Bi2HgSn2 in P-1, (100) slab, 8.8 Å thin film by r2SCAN => work function 4.3 eV
CuTiSb in I4/mmm, (001) slab, 6.7 Å thin film by HSE06 => work function 3.7 eV
AgBa2 in I4/mmm, (101) slab, 11.7 Å thin film by PBEsol => work function 2.3 eV
GaCoRuV in F-43m, (110) slab, 4.1 Å thin film by PBEsol => work function 4.7 eV
ZrAgAl in I4mm, (100) surface, 10.6 Å film by optPBE-vdW => work function 4.0 eV
ScNbN2 in P63/mmc, (11-20) surface, 4.6 Å film by AM05 => work function 2.8 eV
HfPo in P63/mmc, (11-20) slab, 5.6 Å thin film by PBEsol => work function 3.7 eV
ZnCa2N2 in I4/mmm, (100) slab, 5.3 Å thin film by PBEsol => work function 3.5 eV